Calculated properties

Task: estimate the PBEsol + Landauer transport result for W at the Σ9 (114)[1-10] symmetric tilt grain boundary in fcc Rh (substitutional at Rh site, 3.26 solute atoms/nm²) (remark: the same calculation in r2SCAN missed its lab check on pure metals' clean boundaries; may not be converged).
Answer: excess specific resistance relative to the clean boundary 0.101 fΩ m², specific resistance 0.520 fΩ m², R̄ 55.0 % and area-normalized Landauer conductance 1.059 ×10¹⁵ S/m²

Task: estimate the LAK + Landauer transport result for F at the Σ5 CSL twist boundary on the (001) plane of fcc Ir (substitutional at Ir site, 1.35 solute atoms/nm²) (remark: the same calculation in r2SCAN missed its lab check on pure metals' clean boundaries; may not be converged).
Answer: excess specific resistance relative to the clean boundary 0.055 fΩ m², specific resistance 0.678 fΩ m², R̄ 57.5 % and area-normalized Landauer conductance 0.8472 ×10¹⁵ S/m²

Q: What does PBEsol + Landauer transport give for the N-decorated Σ9 (114)[1-10] symmetric tilt grain boundary in bcc W (interstitial site, solute coverage 1.17 atoms/nm²) (remark: the same calculation in r2SCAN missed its lab check on pure metals' clean boundaries; may not be converged)?
A: The excess specific resistance relative to the clean boundary is 0.030 fΩ m², the specific resistance is 1.26 fΩ m², the R̄ is 54.5 % and the area-normalized Landauer conductance is 0.4337 ×10¹⁵ S/m².

Task: estimate the r2SCAN + Landauer transport result for the hcp Ru (11-21)[1-100] symmetrical tilt grain boundary containing Ag (substitutional at Ru site, 1.19 solute atoms/nm²) (remark: this method missed its lab check on pure metals' clean boundaries; may not be converged).
Answer: excess specific resistance relative to the clean boundary 0.082 fΩ m², specific resistance 0.478 fΩ m², R̄ 42.8 % and area-normalized Landauer conductance 0.8960 ×10¹⁵ S/m²